Computed values

formula & system & theory & remark & Al 2p3/2 relative binding energy (substrate line set to zero) [eV] \\
\hline
Al$_{2}$O$_{3}$ (amorphous, 7.2 surface F per nm²) & surface Al atom (bonded to F and 3 O, and to F of the adsorbate; 3.5 Å below the adsorbate-free surface's top heavy atom) beside reacted MoF6 (turned into F6MoO (with O from the slab, on Al)), 0.90 nm⁻² coverage & HSE06 ΔSCF on r2SCAN+rVV10 geometries & its lab check passed, but had no case like this; one small patch, and a learned potential made the glass; the surface is metastable, as it has a lower form; other products may be lower & 0.30 \\
bare RuAl(110) & surface Al atom (bonded to 6 Ru and 2 Al, and to W of the adsorbate; 0.3 Å below the adsorbate-free surface's top heavy atom) beside intact adsorbed WCl5, coverage 1.00 per nm² & PBEsol ΔSCF on r2SCAN+rVV10 geometries & its lab check passed, but had no case like this; at best metastable, as a reacted form is lower & -0.29 \\